First-principles data

HI adsorbed on Ru(0001) precovered with 1.9 chd per nm², 1.59 nm² cell, chd: 1,3-cyclohexadiene by RPBE//rev-vdW-DF2 (remark: the same calculation in rev-vdW-DF2 missed its lab check on clean surfaces; an adsorbed state may be short-lived; the clean surface's cell may differ in width) → change in adsorption energy relative to the clean surface (positive = weaker binding) 0.30 eV
NH3 on the (321) surface of molybdenum precovered with 1.2 C6H6 species per nm², 1.67 nm² cell by RPBE//rev-vdW-DF2 (remark: the same calculation in rev-vdW-DF2 missed its lab check on clean surfaces; the clean surface's cell may differ in width) → change in adsorption energy relative to the clean surface (positive = weaker binding) 0.16 eV